Relaxed structures from a DFT study of CH3 adsorbed on Al/Co-terminated CoAl(110) precovered with 3.3 CH2CHCH2 per nm²

They can include metastable forms and reference structures, such as a clean host or a free molecule. Learned potentials proposed many of the starting structures, and made any amorphous part.

A slab (Al32C10Co32H18), relaxed in rev-vdW-DF2 with the first 32 atoms held:
92
Lattice="9.8332 0 0 -3.2777 9.2708 0 0 0 22.5" pbc="T T F"
Al 0 0 6
Co 2.458 0 6
Al 4.917 0 6
Co 7.375 0 6
Co -0.819 2.318 6
Al 1.639 2.318 6
Co 4.097 2.318 6
Al 6.555 2.318 6
Al -1.639 4.635 6
Co 0.819 4.635 6
Al 3.278 4.635 6
Co 5.736 4.635 6
Co -2.458 6.953 6
Al 0 6.953 6
Co 2.458 6.953 6
Al 4.917 6.953 6
Co 0.819 1.159 8.007
Al 3.278 1.159 8.007
Co 5.736 1.159 8.007
Al 8.194 1.159 8.007
Al 0 3.477 8.007
Co 2.458 3.477 8.007
Al 4.917 3.477 8.007
Co 7.375 3.477 8.007
Co -0.819 5.794 8.007
Al 1.639 5.794 8.007
Co 4.097 5.794 8.007
Al 6.555 5.794 8.007
Al -1.639 8.112 8.007
Co 0.819 8.112 8.007
Al 3.278 8.112 8.007
Co 5.736 8.112 8.007
Al 0.004 0.003 10.028
Al 4.917 0.001 10.039
Co 7.363 0.004 9.991
Co -0.793 2.314 9.996
Al 1.641 2.311 10.037
Co 4.098 2.318 9.989
Al 6.562 2.32 10.031
Al -1.63 4.636 9.992
Co 0.824 4.621 9.994
Al 3.283 4.636 10.028
Co 5.735 4.638 10.007
Al -0.005 6.94 10.041
Co 2.462 6.95 10.017
Al 4.916 6.95 10.042
Co 7.365 6.964 10.002
Co -0.825 9.264 9.999
Al 3.246 1.19 11.963
Al 8.155 1.206 11.956
Al 4.988 3.425 11.998
Co 2.507 3.519 12.034
Co 7.44 3.56 11.976
Co -0.898 5.708 12.005
Al 1.583 5.813 11.993
Al 6.489 5.842 12.012
Al -1.572 8.053 12.022
Al 3.344 8.085 11.993
Co 0.825 1.108 12.117
Co 5.727 1.126 12.121
Al 0.068 3.429 12.059
Co 4.065 5.714 12.126
Co 0.845 8.134 12.081
Co 5.753 8.183 12.055
C -1.199 4.31 13.643
H 7.635 3.89 13.944
C 2.463 4.132 13.985
C 4.714 5.243 14.022
H -1.197 5.371 14.002
C 3.288 5.368 14.027
C 5.671 8.651 14.009
C 2.135 9.109 13.963
C -2.799 9.182 13.957
C 0.752 1.312 14.121
C 5.559 1.265 14.13
C 0.855 8.408 14.075
H 3.019 8.508 14.24
H -0.456 3.785 14.271
H 5.106 4.239 14.256
H -2.007 8.478 14.264
H 8.236 0.134 14.387
H 1.722 1.588 14.542
H 4.682 1.779 14.549
H 2.964 3.289 14.495
H 1.48 4.275 14.458
H 5.309 6.009 14.528
H 2.851 6.256 14.503
H 0.062 9.032 14.517
H 6.49 1.615 14.586
H -0.066 1.896 14.563
H 0.901 7.44 14.59
H 5.559 7.73 14.595

A slab (Al32C10Co32H18), relaxed in rev-vdW-DF2 with the first 32 atoms held:
92
Lattice="9.8332 0 0 -3.2777 9.2708 0 0 0 22.5" pbc="T T F"
Al 0 0 6
Co 2.458 0 6
Al 4.917 0 6
Co 7.375 0 6
Co -0.819 2.318 6
Al 1.639 2.318 6
Co 4.097 2.318 6
Al 6.555 2.318 6
Al -1.639 4.635 6
Co 0.819 4.635 6
Al 3.278 4.635 6
Co 5.736 4.635 6
Co -2.458 6.953 6
Al 0 6.953 6
Co 2.458 6.953 6
Al 4.917 6.953 6
Co 0.819 1.159 8.007
Al 3.278 1.159 8.007
Co 5.736 1.159 8.007
Al 8.194 1.159 8.007
Al 0 3.477 8.007
Co 2.458 3.477 8.007
Al 4.917 3.477 8.007
Co 7.375 3.477 8.007
Co -0.819 5.794 8.007
Al 1.639 5.794 8.007
Co 4.097 5.794 8.007
Al 6.555 5.794 8.007
Al -1.639 8.112 8.007
Co 0.819 8.112 8.007
Al 3.278 8.112 8.007
Co 5.736 8.112 8.007
Co 2.453 0 9.991
Co -0.818 2.325 9.995
Al 1.646 2.327 10.039
Co 4.094 2.328 10.005
Al 6.556 2.307 10.038
Co 0.81 4.637 10.003
Al 3.274 4.632 10.034
Co 5.733 4.624 10.004
Al 8.188 4.629 10.039
Al 0.007 6.961 10.033
Co 2.482 6.952 9.993
Al 4.925 6.954 10.044
Co 7.371 6.962 10
Co 4.105 9.249 10.002
Al 1.642 9.264 9.992
Al 6.556 9.265 10.025
Co 0.8 1.129 12.036
Co 5.66 1.066 11.987
Al 3.214 1.196 11.996
Al 8.148 1.179 11.957
Al 0.057 3.429 12.015
Al 4.976 3.405 12.023
Al 6.52 5.819 11.97
Al 1.593 5.855 11.968
Al -1.563 8.056 12.012
Co 0.863 8.207 11.998
Co 2.49 3.543 12.134
Co 7.409 3.481 12.139
Co -0.846 5.747 12.06
Co 4.095 5.746 12.051
Al 3.349 8.062 12.063
Co 5.798 8.173 12.123
C 2.095 8.918 13.641
H 1.084 8.522 13.944
H 5.398 0.705 14.006
C 0.763 0.83 14.025
C -1.412 4.099 13.985
C 3.474 4.155 14.007
C -1.169 5.547 14.043
C 3.921 5.548 14.045
C -3.057 8.739 13.979
C 2.091 3.804 14.114
C 5.367 8.51 14.081
C 7.118 3.519 14.15
H 4.201 3.396 14.336
H -0.562 3.463 14.281
H -2.388 7.942 14.337
H 2.821 8.364 14.264
H 8.059 0.121 14.388
H 1.432 4.623 14.435
H 1.763 0.878 14.48
H 0.091 1.536 14.541
H 4.9 5.677 14.527
H -2.03 6.082 14.481
H 3.187 6.217 14.524
H 7.063 2.514 14.579
H 1.846 2.858 14.594
H 6.348 4.187 14.556
H -0.259 5.837 14.586
H 5.032 7.602 14.585

A slab (Al32C10Co32H18), relaxed in rev-vdW-DF2 with the first 32 atoms held:
92
Lattice="9.8332 0 0 -3.2777 9.2708 0 0 0 22.5" pbc="T T F"
Al 0 0 6
Co 2.458 0 6
Al 4.917 0 6
Co 7.375 0 6
Co -0.819 2.318 6
Al 1.639 2.318 6
Co 4.097 2.318 6
Al 6.555 2.318 6
Al -1.639 4.635 6
Co 0.819 4.635 6
Al 3.278 4.635 6
Co 5.736 4.635 6
Co -2.458 6.953 6
Al 0 6.953 6
Co 2.458 6.953 6
Al 4.917 6.953 6
Co 0.819 1.159 8.007
Al 3.278 1.159 8.007
Co 5.736 1.159 8.007
Al 8.194 1.159 8.007
Al 0 3.477 8.007
Co 2.458 3.477 8.007
Al 4.917 3.477 8.007
Co 7.375 3.477 8.007
Co -0.819 5.794 8.007
Al 1.639 5.794 8.007
Co 4.097 5.794 8.007
Al 6.555 5.794 8.007
Al -1.639 8.112 8.007
Co 0.819 8.112 8.007
Al 3.278 8.112 8.007
Co 5.736 8.112 8.007
Co 2.465 0.004 9.997
Al 4.925 0.004 10.044
Co 7.36 0.007 10.01
Co -0.813 2.304 9.994
Al 1.644 2.308 10.04
Co 4.097 2.317 10.015
Al 6.553 2.311 10.033
Al -1.626 4.633 10.037
Co 0.824 4.638 9.998
Al 3.292 4.643 10.042
Co 5.752 4.631 9.99
Co -2.453 6.939 9.996
Al 0.002 6.943 10.027
Al 4.914 6.948 9.991
Co 2.451 6.96 9.992
Al -3.273 9.26 10.032
Al 3.351 1.098 12.017
Al 8.266 1.088 11.994
Co 7.388 3.409 12.043
Al -0.024 3.49 11.969
Al 4.89 3.539 12.001
Al 1.726 5.73 12.002
Al 6.659 5.726 12.032
Co 4.211 5.867 12.008
Co 0.806 8.048 12.038
Co 5.72 7.993 11.974
Al -1.675 8.123 11.963
Al 3.236 8.12 12.023
Co 0.861 1.156 12.129
Co 5.79 1.207 12.135
Co 2.442 3.425 12.07
Co -0.746 5.83 12.129
C 4.477 7.311 13.646
H 5.479 7.741 13.928
C 6.767 1.709 14.006
C 1.896 1.782 13.975
C 7.257 3.095 14.031
C 0.116 6.362 14.007
C 0.661 7.728 14.024
C 0.598 1.186 14.139
C 5.372 1.419 14.12
C 2.129 3.229 14.054
C -1.289 6.116 14.091
H 4.467 6.274 14.06
H 3.733 7.879 14.242
H 7.47 0.933 14.347
H 2.75 1.149 14.268
H 0.789 5.573 14.373
H -1.909 6.98 14.376
H 4.748 2.261 14.455
H 8.237 3.203 14.517
H 1.269 3.757 14.497
H 6.539 3.783 14.507
H 1.643 7.779 14.515
H -0.022 8.441 14.519
H 0.562 0.179 14.565
H 5.083 0.476 14.582
H -0.177 1.839 14.557
H 3.042 3.517 14.592
H -1.622 5.197 14.571

A slab (Al32C10Co32H18), relaxed in rev-vdW-DF2 with the first 32 atoms held:
92
Lattice="9.8332 0 0 -3.2777 9.2708 0 0 0 22.5" pbc="T T F"
Al 0 0 6
Co 2.458 0 6
Al 4.917 0 6
Co 7.375 0 6
Co -0.819 2.318 6
Al 1.639 2.318 6
Co 4.097 2.318 6
Al 6.555 2.318 6
Al -1.639 4.635 6
Co 0.819 4.635 6
Al 3.278 4.635 6
Co 5.736 4.635 6
Co -2.458 6.953 6
Al 0 6.953 6
Co 2.458 6.953 6
Al 4.917 6.953 6
Co 0.819 1.159 8.007
Al 3.278 1.159 8.007
Co 5.736 1.159 8.007
Al 8.194 1.159 8.007
Al 0 3.477 8.007
Co 2.458 3.477 8.007
Al 4.917 3.477 8.007
Co 7.375 3.477 8.007
Co -0.819 5.794 8.007
Al 1.639 5.794 8.007
Co 4.097 5.794 8.007
Al 6.555 5.794 8.007
Al -1.639 8.112 8.007
Co 0.819 8.112 8.007
Al 3.278 8.112 8.007
Co 5.736 8.112 8.007
Co 2.464 0.001 10.002
Al 4.92 0.003 10.042
Co 7.356 0.006 9.996
Co -0.813 2.314 9.997
Al 1.643 2.31 10.045
Co 4.102 2.318 10.002
Al 6.55 2.314 10.029
Al -1.636 4.638 10.041
Co 0.82 4.635 10.01
Al 3.29 4.644 10.039
Co 5.743 4.633 9.988
Co -2.452 6.948 10.008
Al -0.004 6.947 10.031
Co 2.451 6.96 9.985
Al 4.912 6.951 9.986
Al -3.276 9.268 10.035
Al 3.351 1.125 12.004
Al 8.237 1.092 11.963
Co 7.358 3.414 12.047
Al -0.05 3.49 11.987
Al 4.874 3.543 12.011
Al 6.636 5.735 12.024
Al 1.709 5.753 11.99
Co 4.192 5.88 11.999
Co 0.782 8.046 12.038
Co 5.697 8.01 11.968
Al 3.221 8.122 12.014
Al -1.692 8.157 12.003
Co 5.776 1.193 12.126
Co 2.454 3.439 12.072
Co -0.775 5.848 12.131
Co 0.845 1.194 12.15
C 4.471 7.319 13.638
H 5.478 7.749 13.908
C 6.836 1.728 13.974
C 1.044 2.378 13.995
C 7.153 3.159 14.035
C -0.003 6.198 14.034
C 0.785 7.455 13.995
C 5.508 1.221 14.135
C 2.269 3.187 14.063
C -1.431 6.255 14.052
H 4.464 6.287 14.063
C 1.019 0.954 14.165
H 7.661 1.046 14.249
H 3.737 7.896 14.237
H 0.118 2.909 14.272
H -1.871 7.234 14.298
H 4.781 1.932 14.546
H 3.101 2.645 14.534
H 6.341 3.75 14.493
H 0.474 5.315 14.48
H 7.857 5.44 14.534
H 1.774 7.33 14.463
H 0.265 8.285 14.506
H 5.39 0.221 14.554
H 0.121 0.512 14.606
H 1.94 0.499 14.556
H 8.096 3.381 14.556
H 2.145 4.151 14.573

A slab (Al32C10Co32H18), relaxed in rev-vdW-DF2 with the first 32 atoms held:
92
Lattice="9.8332 0 0 -3.2777 9.2708 0 0 0 22.5" pbc="T T F"
Al 0 0 6
Co 2.458 0 6
Al 4.917 0 6
Co 7.375 0 6
Co -0.819 2.318 6
Al 1.639 2.318 6
Co 4.097 2.318 6
Al 6.555 2.318 6
Al -1.639 4.635 6
Co 0.819 4.635 6
Al 3.278 4.635 6
Co 5.736 4.635 6
Co -2.458 6.953 6
Al 0 6.953 6
Co 2.458 6.953 6
Al 4.917 6.953 6
Co 0.819 1.159 8.007
Al 3.278 1.159 8.007
Co 5.736 1.159 8.007
Al 8.194 1.159 8.007
Al 0 3.477 8.007
Co 2.458 3.477 8.007
Al 4.917 3.477 8.007
Co 7.375 3.477 8.007
Co -0.819 5.794 8.007
Al 1.639 5.794 8.007
Co 4.097 5.794 8.007
Al 6.555 5.794 8.007
Al -1.639 8.112 8.007
Co 0.819 8.112 8.007
Al 3.278 8.112 8.007
Co 5.736 8.112 8.007
Al 0 0.012 10.037
Co 2.471 0.001 10.015
Al 1.641 2.322 9.994
Co 4.108 2.3 10.011
Al 6.553 2.323 10.029
Co 9.005 2.33 9.99
Co 0.809 4.64 9.99
Al 3.263 4.63 10.038
Co 5.724 4.631 9.991
Al 8.178 4.637 10.027
Al -0.005 6.961 10.029
Co 2.449 6.959 10.019
Al 4.91 6.962 10.036
Co 7.369 6.962 9.983
Co 4.102 9.269 9.995
Al 4.91 -0.001 10.052
Al 8.246 1.153 11.976
Co 0.837 1.29 11.989
Co 2.341 3.433 12
Al -0.104 3.549 12.013
Al 4.827 3.53 11.999
Al 1.666 5.759 12.006
Al 6.574 5.786 11.956
Co -0.845 5.855 12.023
Al -1.724 8.168 11.992
Al 3.223 8.177 11.995
Al 3.312 1.13 12.063
Co 5.777 1.212 12.059
Co 7.296 3.484 12.111
Co 4.106 5.834 12.071
Co 0.741 8.051 12.137
Co 5.696 8.103 12.121
C 2.079 2.025 13.645
H 2.129 3.117 13.925
C 6.239 1.3 14.016
H 1.092 1.664 14.028
C 6.309 2.758 13.964
C -0.344 5.917 13.988
C 0.661 7 14.001
C 4.605 7.364 13.965
C 7.538 3.479 14.117
C 4.4 5.917 14.06
C 5.897 7.989 14.129
C 0.226 8.36 14.078
H 2.846 1.532 14.271
H 5.389 3.285 14.269
H 3.736 7.98 14.255
H 7.177 0.861 14.4
H 0.025 4.982 14.436
H 1.652 6.765 14.417
H -0.829 8.505 14.362
H 8.386 2.914 14.531
H 7.473 4.487 14.533
H 5.269 5.394 14.491
H -1.271 6.214 14.508
H 6.682 7.341 14.543
H 5.399 0.917 14.609
H 3.486 5.611 14.585
H 5.911 8.984 14.585
H 0.877 9.064 14.596

A slab (Al32C9Co32H15), relaxed in rev-vdW-DF2 with the first 32 atoms held:
88
Lattice="9.8332 0 0 -3.2777 9.2708 0 0 0 22.5" pbc="T T F"
Al 0 0 6
Co 2.458 0 6
Al 4.917 0 6
Co 7.375 0 6
Co -0.819 2.318 6
Al 1.639 2.318 6
Co 4.097 2.318 6
Al 6.555 2.318 6
Al -1.639 4.635 6
Co 0.819 4.635 6
Al 3.278 4.635 6
Co 5.736 4.635 6
Co -2.458 6.953 6
Al 0 6.953 6
Co 2.458 6.953 6
Al 4.917 6.953 6
Co 0.819 1.159 8.007
Al 3.278 1.159 8.007
Co 5.736 1.159 8.007
Al 8.194 1.159 8.007
Al 0 3.477 8.007
Co 2.458 3.477 8.007
Al 4.917 3.477 8.007
Co 7.375 3.477 8.007
Co -0.819 5.794 8.007
Al 1.639 5.794 8.007
Co 4.097 5.794 8.007
Al 6.555 5.794 8.007
Al -1.639 8.112 8.007
Co 0.819 8.112 8.007
Al 3.278 8.112 8.007
Co 5.736 8.112 8.007
Co 2.467 0.005 9.994
Co 7.361 0.015 10.003
Al 1.638 2.311 10.036
Co 4.094 2.316 10.01
Al 6.552 2.314 10.041
Co 9.014 2.309 9.996
Co 0.816 4.643 9.997
Al 3.286 4.64 10.026
Co 5.762 4.626 9.984
Co -2.445 6.934 9.99
Al 0.002 6.946 10.034
Al 4.916 6.947 9.987
Co 2.445 6.962 9.99
Al -3.272 9.266 10.022
Al 4.936 0 10.061
Al -1.637 4.644 10.056
Co 4.157 5.84 11.932
Co 5.717 8.041 11.911
Al 3.346 1.103 12.02
Al 8.26 1.083 12.021
Al -0.031 3.499 11.97
Al 4.88 3.544 12.003
Al 1.728 5.735 12.025
Al -1.683 8.124 11.964
Co 0.809 8.064 12.049
Co 0.859 1.161 12.116
Co 5.783 1.22 12.145
Co 2.432 3.425 12.054
Co 7.38 3.426 12.056
Co -0.76 5.837 12.133
Al 6.592 5.775 12.12
Al 3.283 8.097 12.088
C 1.864 1.781 13.957
C 6.747 1.767 14.026
C 7.263 3.139 14.049
C 2.066 3.234 14.033
C 0.179 6.425 13.999
C 0.655 7.811 14.04
C 0.578 1.158 14.123
C 5.348 1.496 14.121
C -1.209 6.098 14.111
H 2.732 1.172 14.258
H 0.904 5.668 14.335
H 7.431 0.971 14.361
H 4.731 2.353 14.428
H -1.873 6.918 14.42
H 0.55 0.145 14.537
H -0.208 1.796 14.545
H 8.249 3.223 14.525
H 1.186 3.746 14.457
H 6.567 3.852 14.517
H 1.643 7.906 14.511
H -0.062 8.489 14.531
H 5.045 0.567 14.602
H 2.962 3.552 14.581
H -1.472 5.158 14.592
